Computed values

In<sub>2</sub>Sb (space group No. 164)
functional: PBEsol
crystallographic density D<sub>x</sub>: 6.92 g/cm³
density of states at the Fermi level: 0.44 per eV per atom

PtPd<sub>2</sub>H<sub>2</sub> (space group No. 164)
functional: r²SCAN
crystallographic density D<sub>x</sub>: 13.00 g/cm³
cohesion energy: 3.76 eV/atom
density of states at the Fermi level: 0.292 per eV per atom

ZrTe<sub>3</sub> (space group No. 11)
functional: LDA
crystallographic density D<sub>x</sub>: 7.19 g/cm³
density of states at the Fermi level: 0.30 per eV per atom
lab value: density = 6970 kg/m³

Hg2SnF6 (space group I4/mmm)
functional: r²SCAN
crystallographic density D<sub>x</sub>: 7.88 g/cm³
cohesion energy: 2.90 eV/atom

RhLi<sub>3</sub>B<sub>2</sub>C<sub>2</sub> (space group No. 166)
functional: r²SCAN
crystallographic density D<sub>x</sub>: 3.90 g/cm³
cohesion energy: 5.10 eV/atom
density of states at the Fermi level: 0.117 per eV per atom

As<sub>2</sub>SeS<sub>2</sub> (space group No. 33)
functional: r2SCAN+D4
crystallographic density D<sub>x</sub>: 3.78 g/cm³

In<sub>2</sub>Tl<sub>3</sub>F<sub>7</sub> (space group No. 38)
functional: r²SCAN
crystallographic density D<sub>x</sub>: 7.28 g/cm³
energy above the convex hull of competing phases: 9 meV atom⁻¹
cohesion energy: 3.65 eV/atom

KGaO2 (space group Ima2)
functional: r²SCAN
crystallographic density D<sub>x</sub>: 3.80 g/cm³
energy above the convex hull of competing phases: 27 meV atom⁻¹
cohesion energy: 4.36 eV/atom
lab value: KGaO2 (Pbca): density = 3.78 g/cm³